| crystal | symmetry | functional | remark | highest phonon wavenumber at q = 0 (without LO–TO splitting) [cm-1] |
|---|---|---|---|---|
| CoLi2GeO4 | P2/m | SevenNet-0 (machine-learned potential) | without LO-TO splitting | 549 |